Computed values

a free-standing (111) film of 5 cation layers cut from non-polar orthorhombic (Pbcn) Hf0.5Zr0.5O2, indexed on a 4.9 × 5.7 × 5.2 Å cell, Hf and Zr in alternate planes, at -1.5% biaxial strain, bare by one-shot HSE06 on r2SCAN+rVV10 orbitals and geometries (remark: not checked against measurements; it may have no barrier to the lower form; only metastable) => surface energy σ (mean of both faces, relative to the equally strained crystal) 1.44 J/m2, E_rel (ref. bulk m-phase, P21/c, at zero strain) 524.1 meV per cation
WZ Al0.67Sc0.33N(0001) between (0001)-oriented ruthenium plates with no voltage across them, 8 cation planes thick, ordered alloy with zigzag chains of the rarer cation, hcp Ru strained to fit the film, abrupt single-domain model, with 1/3 N removed for each outermost cation at its top interface, polarized toward the top interface by TASK on r2SCAN+rVV10 geometries (remark: not checked against measurements) => shift in the top-electrode electron injection barrier, referenced to the stoichiometric interface -1.00 eV
m-HfO2, N_O-Ta_Hf, charge +1, spin 1/2, on the O site with 3 Hf at a mean 2.08 Å, about C1 symmetry, nucleus: Ta with 6 O at 1.94 to 2.17 Å and 1 N at 2.02 Å, part of the defect, 2.02 Å from the atom with the most spin by HSE (remark: transition-metal guests' couplings missed their lab check; this charge is never the stable one; the isotropic part lacks core polarization; in a test radical the isotropic part was over 25% off the all-electron value) => tantalum-181 axial hyperfine constant (A∥ − a)/2 -3.36 MHz
(101) surface of α-cristobalite SiO2 with a single-silanol density of 4.9 nm⁻², N atom (in C12H31GaN3; bonded to H, 2 C and Ga; donating an H bond to O) of reacted Ga(NEt2)3 (turned into C12H31GaN3 (with H from the slab, on O)), coverage 0.61 per nm² by r2SCAN ΔSCF on r2SCAN+rVV10 geometries (remark: its lab check passed, but had no case like this; other products may be lower) => N 1s BE (vs. E_vac of the adsorbate-free surface, one-point calibration to experiment) 405.84 eV